Task: estimate the ωB97M-V//ωB97X-D3(BJ) result for gaseous ZnH2 (name: zinc dihydride) (remark: not checked against measurements).
Answer: vertical IE 10.88 eV and adiabatic ionization energy (AIE) 10.63 eV

Task: estimate the ωB97M-V//ωB97X-D3(BJ) result for gaseous Co(MeCp)2 (name: bis(methylcyclopentadienyl)cobalt) (remark: the double hybrid and the other functionals disagree).
Answer: vertical IE 5.52 eV and adiabatic ionization energy (AIE) 5.34 eV

Task: estimate the B2GP-PLYP-D3(BJ)//ωB97X-D3(BJ) result for gaseous [AlI3]2 (name: aluminium triiodide dimer).
Answer: vertical IE 9.03 eV

Task: estimate the r2SCAN-D4//ωB97X-D3(BJ) result for gaseous TaF5(py) (name: pentafluoro(pyridine)tantalum) (remark: not checked against measurements).
Answer: vertical IE 10.61 eV, adiabatic ionization energy (AIE) 10.20 eV, EA_v 0.95 eV, electron affinity E(optimized neutral) − E(optimized anion) 1.48 eV and vertical detachment energy (VDE) of the anion 1.97 eV

Task: estimate the r2SCAN-D4//ωB97X-D3(BJ) result for gaseous AsH2(OEt) (name: ethoxyarsine) (remark: not checked against measurements).
Answer: vertical IE 9.77 eV and adiabatic ionization energy (AIE) 8.86 eV

Task: estimate the PBE0-D3(BJ)//ωB97X-D3(BJ) result for gaseous MoCl5(SMe) (name: pentachloro(methanethiolato)molybdenum) (remark: not checked against measurements).
Answer: vertical IE 8.84 eV, AIE (cation rearranges) 7.79 eV, EA_v 3.28 eV, electron affinity E(optimized neutral) − E(optimized anion) 4.37 eV and vertical detachment energy (VDE) of the anion 4.53 eV

Task: estimate the PBE0-D3(BJ)//ωB97X-D3(BJ) result for gaseous TaH2F (name: fluorodihydridotantalum) (remark: not checked against measurements).
Answer: vertical IE 8.26 eV, adiabatic ionization energy (AIE) 7.94 eV and EA_v 0.54 eV

Q: What does PBE0-D3(BJ)//ωB97X-D3(BJ) give for gaseous ZnCl(NEt2) (name: chloro(diethylamido)zinc) (remark: not checked against measurements)?
A: The vertical IE is 7.74 eV, the adiabatic ionization energy (AIE) is 7.54 eV, the electron affinity E(optimized neutral) − E(optimized anion) is 0.45 eV and the vertical detachment energy (VDE) of the anion is 1.76 eV.

Task: estimate the B2GP-PLYP-D3(BJ)//ωB97X-D3(BJ) result for gaseous SnCl2(PMe3) (name: dichloro(trimethylphosphine)tin) (remark: not checked against measurements).
Answer: vertical IE 8.40 eV, adiabatic ionization energy (AIE) 7.95 eV, electron affinity E(optimized neutral) − E(optimized anion) 0.73 eV and vertical detachment energy (VDE) of the anion 2.02 eV

Q: What does B2GP-PLYP-D3(BJ)//ωB97X-D3(BJ) give for gaseous AlCl(OH)2 (name: chlorodihydroxoaluminium) (remark: not checked against measurements)?
A: The vertical IE is 12.00 eV, the adiabatic ionization energy (AIE) is 11.15 eV, the electron affinity E(optimized neutral) − E(optimized anion) is 0.40 eV and the vertical detachment energy (VDE) of the anion is 1.77 eV.

Q: What does PBE0-D3(BJ)//ωB97X-D3(BJ) give for gaseous SnHF (name: fluorohydridotin) (remark: not checked against measurements)?
A: The vertical IE is 9.45 eV, the adiabatic ionization energy (AIE) is 9.28 eV, the EA_v is 1.11 eV, the electron affinity E(optimized neutral) − E(optimized anion) is 1.20 eV and the vertical detachment energy (VDE) of the anion is 1.25 eV.

Q: What does ωB97M-V//ωB97X-D3(BJ) give for gaseous CBr (name: bromomethylidyne radical) (remark: not checked against measurements)?
A: The vertical IE is 8.92 eV, the EA_v is 1.16 eV, the electron affinity E(optimized neutral) − E(optimized anion) is 1.46 eV and the vertical detachment energy (VDE) of the anion is 1.85 eV.

Q: What does B2GP-PLYP-D3(BJ)//ωB97X-D3(BJ) give for gaseous NbI3 (name: niobium triiodide) (remark: not checked against measurements)?
A: The vertical IE is 7.16 eV, the adiabatic ionization energy (AIE) is 7.15 eV and the electron affinity E(optimized neutral) − E(optimized anion) is 2.38 eV.

Task: estimate the r2SCAN-D4//ωB97X-D3(BJ) result for gaseous Ni(acac)2 (name: bis(acetylacetonato)nickel) (remark: not checked against measurements; a ground state's spin is unsure).
Answer: vertical IE 7.04 eV and adiabatic ionization energy (AIE) 7.21 eV

Q: What does CCSD(T)//ωB97X-D3(BJ) give for gaseous IBr (name: iodine monobromide) (remark: not checked against measurements)?
A: The vertical IE is 9.68 eV, the adiabatic ionization energy (AIE) is 9.69 eV and the electron affinity E(optimized neutral) − E(optimized anion) is 2.48 eV.

Task: estimate the B2GP-PLYP-D3(BJ)//ωB97X-D3(BJ) result for gaseous Ru(PF3)2 (name: bis(trifluorophosphine)ruthenium) (remark: not checked against measurements; a ground state's spin is unsure).
Answer: vertical IE 7.89 eV, adiabatic ionization energy (AIE) 7.22 eV and electron affinity E(optimized neutral) − E(optimized anion) 2.20 eV

Q: What does B2GP-PLYP-D3(BJ)//ωB97X-D3(BJ) give for gaseous Ge(dmamp) (name: (1-dimethylamino-2-methyl-2-propoxo)germanium) (remark: not checked against measurements)?
A: The vertical IE is 5.33 eV, the adiabatic ionization energy (AIE) is 5.08 eV, the adiabatic electron affinity EA_ad (anion undergoes rearrangement) is 0.06 eV and the VDE of the rearranged anion is 0.83 eV.

Q: What does PBE0-D3(BJ)//ωB97X-D3(BJ) give for gaseous Os(OH)2 (name: dihydroxoosmium) (remark: not checked against measurements; a ground state's spin is unsure; not a one-electron transition, so may not be a spectrum's first strong band)?
A: The vertical IE is 8.19 eV.

Q: What does PBE0-D3(BJ)//ωB97X-D3(BJ) give for gaseous Hf(SiH3)(OMe)3 (name: trimethoxo(silyl)hafnium) (remark: not checked against measurements)?
A: The vertical IE is 8.51 eV and the adiabatic ionization energy (AIE) is 7.79 eV.

Task: estimate the PBE0-D3(BJ)//ωB97X-D3(BJ) result for gaseous SnF2 (name: tin difluoride) (remark: not checked against measurements).
Answer: vertical IE 11.17 eV, adiabatic ionization energy (AIE) 10.95 eV, EA_v 0.99 eV, electron affinity E(optimized neutral) − E(optimized anion) 1.13 eV and vertical detachment energy (VDE) of the anion 1.24 eV

Q: What does B2GP-PLYP-D3(BJ)//ωB97X-D3(BJ) give for gaseous MeNHNH2 (name: methylhydrazine)?
A: The vertical IE is 9.38 eV and the adiabatic ionization energy (AIE) is 7.45 eV.

Task: estimate the r2SCAN-D4//ωB97X-D3(BJ) result for gaseous Ge(OH)4 (name: tetrahydroxygermane) (remark: not checked against measurements).
Answer: vertical IE 10.92 eV, adiabatic ionization energy (AIE) 10.54 eV, electron affinity E(optimized neutral) − E(optimized anion) 0.15 eV and vertical detachment energy (VDE) of the anion 2.09 eV

Q: What does B2GP-PLYP-D3(BJ)//ωB97X-D3(BJ) give for gaseous Rh(CO)(NH3) (name: ammine(carbonyl)rhodium) (remark: not checked against measurements)?
A: The vertical IE is 7.19 eV, the EA_v is 0.97 eV, the electron affinity E(optimized neutral) − E(optimized anion) is 1.17 eV and the vertical detachment energy (VDE) of the anion is 1.24 eV.

Q: What does B2GP-PLYP-D3(BJ)//ωB97X-D3(BJ) give for gaseous GaCl2I (name: dichloroiodogallium)?
A: The vertical IE is 10.23 eV.